According to rev-vdW-DF2 on r2SCAN+rVV10 geometries, one Si atom on a free-standing trigonal-prismatic (1H) WSe<sub>2</sub> monolayer with one missing Se in each face at the closest possible spacing (remark: barely checked against measurements) has an E<sub>ads</sub> at the preferred site (vs. isolated atom, > 0 if bound) of 4.04 eV and an energy relative to an adatom on the pristine sheet, at its deepest site of -2.79 eV.
At the r2SCAN+rVV10 level, Mo(C<sub>6</sub>H<sub>6</sub>)<sub>2</sub> on O-precovered Ru(0001) (quarter monolayer, hcp hollows, 2×2 periodicity) (molecular adsorption, coverage 0.99 nm⁻²) (remark: partly dissociated, with a bond stretched by over 18%; at best metastable, as a reacted form is lower in r2SCAN+rVV10; a bond of the surface opens) shows a Bader charge on the adsorbate (net, positive for electron loss) of 0.90 e and a work function change upon adsorption of -1.60 eV.